DFT results

DFT (r2SCAN) gives a two-dimensional structure of ordered Sb2Se2.5S0.5 (remark: doubtful: it includes the strain energy of another functional's geometry) an E_mix (reference: Sb2S3 and Sb2Se3 sheets of the same type) of -3.914 meV/atom.

DFT (PBEsol) gives a two-dimensional structure of Sb2Se2S (remark: doubtful: the cell and its end members may not have kept one structure) an E_mix (reference: Sb2S3 and Sb2Se3 sheets of the same type) of 0.393 meV/atom.